Simulation summary

Calculations on a 2D sheet of WMoSe4 with PBEsol yield a lattice parameter a of 3.270 Å, a unit-cell edge length b of 5.664 Å and a thickness t measured between outermost atomic centres of 3.335 Å. With r2SCAN, we obtain for the (11-20) surface of BaSnF6 [R-3] (7.6 Å film) an ionization energy of 9.9 eV.